Within r2SCAN+rVV10//rev-vdW-DF2, SiH2* → SiH* + H* on Mo(321) (remark: the same calculation in rev-vdW-DF2 missed its lab check; the saddle is mainly another motion than the bond's breaking) is found to have an activation barrier relative to the adsorbed reactant of 0.17 eV.

Within rev-vdW-DF2, scission of surface-bound CH2C(C)C(C)CHCHCC into surface-bound CH2C(C)C(C)CHCHC and a carbon adatom on Ru(0001) (remark: this method missed its lab check) is found to have an activation barrier relative to the adsorbed reactant of 0.97 eV.

Within rev-vdW-DF2, AlBrCl2(ads) → AlCl2(ads) + Br(ads) on Al-terminated Al3Ti(110) (remark: this method missed its lab check) is found to have an activation barrier relative to the adsorbed reactant of 0.15 eV and a transition-state energy relative to the gas-phase reactant of -1.96 eV.

Within optB88-vdW//rev-vdW-DF2, the reaction Rh(cod)(Cp)* → Rh(Cp)* + cod* on Rh(111) precovered with 3.8 NH per nm² (1.57 nm² cell, cod: 1,5-cyclooctadiene) (remark: the same calculation in rev-vdW-DF2 missed its lab check on clean surfaces' barriers; DFT didn't follow the whole path) is found to have an activation barrier relative to the adsorbed reactant of 1.97 eV and a transition-state energy relative to the gas-phase reactant of 0.77 eV.

the reaction AlH3(N(CH3)3)* → AlH3* + N(CH3)3* on Ir(111) precovered with 11.6 F per nm² (1.03 nm² cell) was studied in rev-vdW-DF2 (remark: this method missed its lab check on clean surfaces' barriers; it may split as it lands; only an estimate, as no saddle converged), where its activation barrier relative to the adsorbed reactant equals 2.87 eV.

Within rev-vdW-DF2, SiI2OH* → SiI2* + OH* on Si-terminated Mo3Si(110) (remark: this method missed its lab check) is found to have an activation barrier relative to the adsorbed reactant of 1.02 eV.

Within RPBE//rev-vdW-DF2, SiH2Cl2* → SiHCl2* + H* on the Si/Ti-terminated C54-TiSi2(131) surface (lattice parameters a < b < c) (remark: it probably has a faster way to split) is found to have an activation barrier relative to the adsorbed reactant of 0.00 eV and a transition-state energy relative to the gas-phase reactant of -0.66 eV.